B1 Co1 (space group Pnma, No. 62), -0.8% isotropic strain within the (001) plane
functional: DFT (PBEsol)
DOS within ~0.2 eV of E_F: 0.185 states/eV per atom
strain-induced change in total energy: 1.599 meV per atom
direction-averaged in-plane stress σ_ip (positive for tension): -4.412 GPa

Li1 N1 Pb1 (space group P6₃mc, No. 186)
functional: DFT (PBEsol)
computed bandgap energy: 1.0 eV

O1 Sc3 Sn1 (space group Pm-3m, No. 221)
functional: DFT (r2SCAN)
DOS within ~0.2 eV of E_F: 0.959 states/eV per atom
Hill-averaged shear modulus G_H: 32.06 GPa
aggregate Young's modulus Y (VRH): 87.49 GPa
single-crystal elastic constant C11: 135.4 GPa
single-crystal elastic constant C12: 93.87 GPa
single-crystal elastic constant C44: 42.90 GPa

Al3 N2 P1 (space group Imm2, No. 44), +0.8% isotropic strain within the (001) plane
functional: revM06
computed bandgap energy: 2.1 eV

Al3 In1 N2 P2 (space group P3m1, No. 156)
functional: DFT (r2SCAN)
formation energy per atom: -0.5 eV per atom

Cd1 K1 O4 P1 (space group I-4, No. 82)
functional: DFT (r2SCAN)
density: 3.264 g/cc
average nearest-neighbor distance ⟨d_NN⟩: 1.790 Å
lattice parameter a: 5.650 Å
cell length c: 7.857 Å
mean bond length between the K site and its 4 nearest neighbours: 2.655 Å

β-Co₂As₂O₇, under 15 GPa
functional: HISS
maximum local spin moment: 2.700 Bohr magnetons

Ba2 Cd1 Sr2 Zn1 (space group Amm2, No. 38)
functional: vdW-DF-C09
formation energy per atom: -0.1 eV per atom